DFT results

At the RPBE on r2SCAN geometries level, Li on Ta's site in amorphous Ta2N (mean over sites) (remark: not checked against measurements; a learned potential made the glass; sites were chosen for an easy hop of the host's atom) shows a binding energy to a neighbouring Ta vacancy (positive if they attract) of 0.30 eV.
According to RPBE on r2SCAN geometries, Re-for-Ta substitution in amorphous Ta4N5 (mean over sites) (remark: not checked against measurements; a learned potential made the glass; sites were chosen for an easy hop of the host's atom) has a binding energy to a neighbouring Ta vacancy (positive if they attract) of -0.23 eV, a barrier to hop into a neighbouring Ta vacancy of 1.41 eV and an activation energy of the vacancy hop relative to Ta's own (barrier difference less binding) of 0.40 eV.
At the r2SCAN level, Ga-for-Ta substitution in amorphous TaN (mean over sites) (remark: not checked against measurements; a learned potential made the glass; only 1 site gave a value; sites were chosen for an easy hop of the host's atom) shows a binding energy to a neighbouring Ta vacancy (positive if they attract) of 0.41 eV and an activation energy of the vacancy hop relative to Ta's own (barrier difference less binding) of -1.82 eV.
At the RPBE on r2SCAN geometries level, Re on Ta's site in amorphous Ru50Ta50 (mean over sites) (remark: not checked against measurements; a learned potential made the glass; only 1 site gave a value; sites were chosen for an easy hop of the host's atom) shows a binding energy to a neighbouring Ta vacancy (positive if they attract) of -0.04 eV.
According to PBEsol on r2SCAN geometries, In-for-Ta substitution in amorphous Ta50Si20N30 (mean over sites) (remark: not checked against measurements; a learned potential made the glass; some hops differ from the host atom's; sites were chosen for an easy hop of the host's atom) has a binding energy to a neighbouring Ta vacancy (positive if they attract) of 0.66 eV.
According to PBEsol on r2SCAN geometries, La on Ta's site in amorphous TaN (mean over sites) (remark: not checked against measurements; a learned potential made the glass; some hops differ from the host atom's; some hops don't start from their lowest state; sites were chosen for an easy hop of the host's atom) has a binding energy to a neighbouring Ta vacancy (positive if they attract) of 1.93 eV.
At the PBEsol on r2SCAN geometries level, Y-for-Ta substitution in amorphous TaN (mean over sites) (remark: not checked against measurements; a learned potential made the glass; some hops don't start from their lowest state; sites were chosen for an easy hop of the host's atom) shows a binding energy to a neighbouring Ta vacancy (positive if they attract) of 0.81 eV.
At the r2SCAN level, Ir on Ta's site in amorphous Ni50Ta50 (mean over sites) (remark: not checked against measurements; a learned potential made the glass; only 2 sites gave a value; sites were chosen for an easy hop of the host's atom) shows a binding energy to a neighbouring Ta vacancy (positive if they attract) of -0.46 eV and a barrier to hop into a neighbouring Ta vacancy of 0.93 eV.